Calculated properties

CrTi$_8$ in I4/mmm, #139 / DFT-PBEsol / E$_f$: 0.08 eV atom⁻¹
ordered Zr$_{0.75}$Ti$_{0.25}$Se$_2$ in P$\bar{4}$3m, #215 / LAK / atomic volume: 24.5 Å³/atom
B2 BaS, at 6 GPa / hybrid DFT (HSE06) / theoretical lowest direct band-gap energy E$_{dir}$: 2.302 eV [observed: BaS (NaCl type, Fm-3m) at ambient pressure: smallest direct gap 3.94 eV (single crystal, 2 K, direct gap at X point)]
MgZn3Se3Te in Imm2 / hybrid DFT (HSE06) / density: 4.781 g cm⁻³ / ⟨d$_{NN}$⟩: 2.514 Å / cell length a: 8.299 Å / cell parameter along the b axis: 8.331 Å / cell parameter along the c axis: 11.75 Å / ⟨d⟩ from the Mg site to its 4 NNs: 2.607 Å